Task: estimate the PBE+D3(BJ) result for Sr3Ga2O5Cl2 (I4/mmm) (on the lattice of Ca3Ga2O5Cl2).
Answer: mean distance to the nearest neighbour 2.237 Å and mean distance from the Sr site to its first shell of neighbours 2.686 Å

Q: What does GGA-PBE give for cubic MgCd$_{2}$ (Fd-3m) (in the unit cell of MgZn$_{2}$)?
A: The mean distance to the nearest neighbour is 2.758 Å and the mean distance from the Cd site to its 6 nearest neighbours is 2.608 Å.

Task: estimate the GGA-PBE result for Fe5ZnO8 (F-43m) (+2.4% uniaxial strain along [110], other dimensions held).
Answer: mean distance to the nearest neighbour 1.977 Å, shortest distance from Zn to its first shell of neighbours 1.984 Å and longest distance from Zn to its first shell of neighbours 1.990 Å

Task: estimate the GGA-PBE result for L12 Pd$_{3}$Au (+2% biaxial (110) strain at constant perpendicular cell length).
Answer: mean distance to the nearest neighbour 2.825 Å, shortest distance from Pd to its first shell of neighbours 2.825 Å and longest distance from Pd to its first shell of neighbours 2.881 Å